Computed values

[r2SCAN] Y2ScRh3Ni3In3 in Imm2, orthorhombic: ρ = 8.555 g/cm^3, mean NN distance = 2.735 Å, lattice parameter along the a axis = 4.609 Å, lattice parameter b = 13.87 Å, unit-cell edge length c = 6.389 Å, mean bond length at the Sc site for 8-fold coordination = 2.709 Å
[PBEsol] Ir4Ga3Zn in P4/mmm: ρ = 15.89 g/cm^3, mean NN distance = 2.585 Å, lattice parameter along the a axis = 3.010 Å, unit-cell edge length c = 12.04 Å, average distance from the Zn site to its 8 nearest neighbors = 2.620 Å